Calculated properties

Within DFT-r2SCAN, an O atom (bonded to 2 In and 1 Ga; 2.56 Å from the defect) at an O vacancy holding one H (charge +1; as H on metal; the missing O was bonded to 3 In; nearest metals In at 2.0 Å, In at 2.3 Å, In at 2.4 Å, In at 3.1 Å and In at 3.6 Å) in amorphous phase of In-Ga-Zn-O with 10:1:1 cation stoichiometry (remark: such values missed their lab check; a learned potential made the glass) is found to have a nuclear quadrupole coupling constant C_Q of ¹⁷O of 3.71 MHz and a quadrupolar asymmetry parameter ηQ of 0.49. Within optB88-vdW//PBE0-D3(BJ), the gas-phase reaction Nb((CH3)3CN)(N(CH3)2)3 → Nb((CH3)3CN)(CH3NCH2)(N(CH3)2) + HN(CH3)2 (remark: the same calculation in ωB97M-V missed its lab check on main-group barriers; the saddle lies below the separated products) is found to have a ΔH‡_298 (single step) of 138.1 kJ/mol. An O atom (bonded to 2 Ga and 1 Zn; 2.58 Å from the defect) at an O vacancy holding one H (charge -1; as H on metal; the missing O was bonded to 2 In and 1 Ga; nearest metals Ga at 1.6 Å, In at 2.1 Å, In at 2.7 Å, Ga at 3.5 Å and Ga at 3.6 Å) in a-InGaZnO₄ model prepared by cooling at 270 K/ps was studied in DFT-r2SCAN (remark: not checked against measurements; a learned potential made the glass; it may ionize in a larger cell; metals trap two of the electrons, and in HSE06 such forms are almost never as stable as charge +1; without the cell's charged background, about 0.2 eV higher per unit of positive charge; with the core hole its sign may differ), where its O 1s XPS binding energy shift (initial-state approximation) referenced to the mean of all O sites in the defect-free film equals -0.19 eV and its ΔEB(O 1s, initial state) with respect to the same site in the defect-free cell equals -0.31 eV. Within DFT-r2SCAN, an O atom (bonded to 1 In and 2 Ga; 2.47 Å from the defect) at an O vacancy holding two H (charge 0; as two H on metals; the missing O was bonded to 3 Ga; nearest metals Ga at 1.8 Å, Ga at 2.0 Å, Ga at 2.4 Å, Ga at 2.8 Å and Zn at 3.2 Å) in amorphous phase of In-Ga-Zn-O with 1:4:1 cation stoichiometry (remark: such values missed their lab check; a learned potential made the glass) is found to have a nuclear quadrupole coupling constant C_Q of ¹⁷O of 6.23 MHz and a quadrupolar asymmetry parameter ηQ of 0.48. A C atom (in C2H5Al; bonded to 2 H, C and Al) of reacted AlEt3 (split into C2H5Al (on Co and Si) and 2 × C2H5 (on Si)) on pristine CoSi₂(111) terminated by a complete Si–Co–Si triple layer (surface coverage 0.91 nm⁻²) was studied in r²SCAN ΔSCF on r²SCAN+rVV10 geometries (remark: its lab check passed, but had no case like this; other products may be lower), where its EB(C 1s) (EF = 0, calibrated to one experimental line) equals 283.13 eV. Within rev-vdW-DF2//r²SCAN+rVV10, the reaction HfCp(NMe2)3 → Hf(C5H5)(NMe2)2* + NMe2* (HfCp(NMe2)3 = (cyclopentadienyl)tris(dimethylamido)hafnium) at a full inhibitor layer of CF3COOH (bound by CF3COOH → C2O2F3* + ½ H2; 6.1 per nm²), less one molecule per cell, on clean Cu(111) (1.48 nm² supercell) (remark: not checked against measurements; a surface atom is drawn up, over an unknown barrier; from a constrained structure, not a true saddle; the adsorbed precursor is ionized, so this holds only at about one per cell; the inhibitors move aside, over an unknown barrier) is found to have an activation barrier from the adsorbed state of 1.75 eV. Within LDA on r²SCAN+rVV10 geometries, a freestanding (101)-oriented Hf₀.₅Zr₀.₅O₂ thin film 8 cation layers thick, cut from the ferroelectric orthorhombic Pca2_1 phase (P along c, Hf and Zr ordered on alternate planes, 3 NH substituted for as many O per 37 Å² on each face) (remark: not checked against measurements) is found to have an E(parent bulk) − E(monoclinic P21/c bulk) of 43.3 meV per cation. An O atom (bonded to 4 Zn at 1.90 to 2.05 Å) in amorphous phase of In-Ga-Zn-O with 1:1:2 cation stoichiometry (quenched sample no. 5, free of defects) was studied in r²SCAN with semicore states (remark: such values missed their lab check; a learned potential made the glass), where its nuclear quadrupole coupling constant C_Q of ¹⁷O equals -0.84 MHz. anatase TiO2 with 2 Al for Ti and 2 Ta for Ti in 8 formula units (lowest arrangement found, stress-free) was studied in DFT-PBEsol (remark: the same calculation in r2SCAN+rVV10 missed its lab check; these methods wrongly put other TiO2 phases below rutile), where its total energy with respect to the rutile phase equals -47.2 meV per formula unit. AsGa₂Rh₅ (Pbam) (after r2SCAN structural relaxation, unit cell with c < a < b) was studied in r²SCAN with spin–orbit coupling, where its ρ₀λ product along a (constant mean free path approximation) equals 21.2 ×10⁻¹⁶ Ω m², its ρ₀λ product along b (constant mean free path approximation) equals 22.9 ×10⁻¹⁶ Ω m², its ρ₀λ product along c (constant mean free path approximation) equals 14.2 ×10⁻¹⁶ Ω m² and its ρ×λ figure of merit (constant mean free path, from the isotropic average of the conductivity tensor) equals 18.6 ×10⁻¹⁶ Ω m². Within rev-vdW-DF2//r²SCAN+rVV10, the reaction O-H* + Si2Cl6 → O-Si(SiCl3)Cl2* + HCl (first ligand exchange; SiCl3 = trichlorosilyl) on α-cristobalite SiO₂(101) terminated by 4.9 non-geminal single silanol groups per nm² (1.63 nm² surface cell) (remark: r2SCAN+rVV10 missed its lab check on barriers) is found to have an activation energy from the adsorbed state of 0.73 eV, a ΔE‡ measured from the infinitely separated reactants of 0.25 eV, an Ea,rev (from adsorbed products) of 0.85 eV and an overall energy barrier including desorption (largest rise from any state to a later one) of 0.73 eV. Within r²SCAN+rVV10//rev-vdW-DF2, the reaction Mo(PhEt)2* → Mo(cyclo[C(CHCH3)CHCHCHCHCH])(PhEt)* + H* on Mo(110) precovered with 4.6 O per nm² (1.75 nm² cell, PhEt: ethylbenzene) (remark: the same calculation in rev-vdW-DF2 missed its lab check on clean surfaces' barriers; any barrier to entering the layer is left out) is found to have an apparent activation energy relative to the gas-phase reactant of -1.91 eV. The reaction O-H* + HfCp(NMe2)3 → O-Hf(C5H5)(NMe2)2* + HNMe2 (HfCp(NMe2)3 = (cyclopentadienyl)tris(dimethylamido)hafnium) at a full inhibitor layer of ethanol (bound by EtOH + OH* → C2H5O* + H2O; 5.9 per nm²), less one molecule per cell, on amorphous HfO₂ with 6.7×10¹⁴ OH/cm² (lateral cell area 1.19 nm², under 10 Pa of gas) was studied in transition-state theory on r²SCAN+rVV10 (remark: not checked against measurements; one patch of a glass that a learned potential made; with estimated vibrations), where its log10 of the site-normalized net reaction rate in s⁻¹ at 150 °C, with competing channels neglected equals -24.4, its log10 of the site-normalized net reaction rate in s⁻¹ at 250 °C, with competing channels neglected equals -21.1 and its log10 of the site-normalized net reaction rate in s⁻¹ at 350 °C, with competing channels neglected equals -18.9. Within r²SCAN+rVV10//rev-vdW-DF2, SiClI(ads) → SiCl(ads) + I(ads) on Si-terminated C54-phase TiSi₂(111) (remark: the same calculation in rev-vdW-DF2 missed its lab check) is found to have a forward activation barrier from the adsorbed reactant of 0.56 eV. A B atom (bonded to 4 H and B) of intact adsorbed B2H6 on bare W(110) (coverage 0.88 per nm²) was studied in r²SCAN ΔSCF on r²SCAN+rVV10 geometries (remark: its lab check passed, but had no case like this; partly dissociated, with a bond stretched by over 18%; at best metastable, as a reacted form is lower), where its EB(B 1s) (EF = 0, calibrated to one experimental line) equals 188.73 eV. Within harmonic transition-state theory on RPBE//rev-vdW-DF2, the reaction Ru(cyclo[CH2CHCHCHCHCH])(cymene)* → Ru(cymene)* + cyclo[CH2CHCHCHCHCH]* on Ru(0001) (cymene: p-cymene) (remark: the barrier may be far too high, as the path may not begin at the reactant's lowest pose; no saddle, as the path falls straight to the products) is found to have a log10(kf/s⁻¹) at 200 °C of 10.8, a log10(kf/s⁻¹) at 300 °C of 11.3, a log10(kf/s⁻¹) at 400 °C of 11.6 and a log10 of the backward rate constant in site⁻¹ s⁻¹ at 300 °C and unit coverages of -5.1.